Calculations on a free-standing (10-11) film of 6 cation layers cut from hexagonal (P-3m1) La2O3 (pristine surface, indexed using lattice parameters 3.9, 3.9 and 6.1 Å) with r²SCAN+rVV10 (remark: not checked against measurements) yield a surface stress component parallel to the 3.93 Å lattice vector (positive = tensile) of -3.55 N/m, a surface stress τ transverse to the 3.93 Å unit-cell edge (τ > 0 tensile) of 1.04 N/m and an absolute value of the shear surface stress τxy with x parallel to the 3.93 Å lattice vector of 0.00 N/m.